Ni3AgCu2In2 (R3m) by DFT-HSE06 -> DOS within ~0.2 eV of E_F 0.385 states/eV per atom
Sr₂OPo (P4/nmm, No. 129) by DFT-PBEsol -> harmonic average of the effective mass of holes over crystal directions 0.497 m_e, shear modulus (VRH average) 20.40 GPa, Hill Young's modulus E_H 53.07 GPa, C11 73.44 GPa, C12 57.90 GPa